1. an N vacancy with added H near the interface of Si3N4 on Si(001), 0.3 Å into the amorphous Si3N4 from interface 1: hybrid DFT (HSE06) (remark: one site in one model; the defect moves or rebonds away from this site; includes a wider rearrangement of the stack; its depth differs with its charge; not checked against measurements) binding energy (positive if bound) relative to interstitial H 4.3 Å into the amorphous Si3N4 (Fermi level at the CBM of Si) 0.01 eV